First-principles data

We ran DFT (r2SCAN) on LaHfAu2Ga2 in P-6m2 and found that its La magnetic moment is 0.18 Bohr magnetons and its Hf magnetic moment is 0.13 Bohr magnetons. When C10H22MnN4O16P4 in P-1 is calculated with r²SCAN+U+rVV10, the Mn magnetic moment is 4.25 Bohr magnetons. When cubic Laves phase CaNi2 is calculated with DFT (r2SCAN), the Ni magnetic moment is 0.25 Bohr magnetons. We ran DFT (r2SCAN) on VCo2Ni5 in Fmm2 and found that its V magnetic moment is -0.86 Bohr magnetons and its Co magnetic moment is 1.96 Bohr magnetons. We ran DFT (r2SCAN) on Fe2Pd5Pt in Pbam and found that its Fe magnetic moment is 3.56 Bohr magnetons and its Pt magnetic moment is 0.45 Bohr magnetons. We ran DFT (r2SCAN) on ScZrCo4 in F-43m and found that its Sc magnetic moment is -0.37 Bohr magnetons, its Zr magnetic moment is -0.43 Bohr magnetons and its Co magnetic moment is 1.38 Bohr magnetons. When C8H10MnN12 in P-1 is calculated with r²SCAN+rVV10, the Mn magnetic moment is 4.18 Bohr magnetons. We ran DFT (r2SCAN) on Ti3Fe8Ga in R3m and found that its Ga magnetic moment is -0.09 Bohr magnetons.